InSnF3 (R3m) | r2SCAN with independent particles and HSE06's gap | electronic permittivity by independent particles 4.18 | spread of the onset of absorption between polarisations 0.96 eV | limiting solar efficiency of a film 500 nm thick 14.0 % | absorption coefficient at 589 nm 0.00 per μm
orthorhombic ZnIBr<sub>3</sub> (Fddd, orthorhombic) | r2SCAN+rVV10 (remark: without LO-TO splitting) | top optical phonon 237 cm⁻¹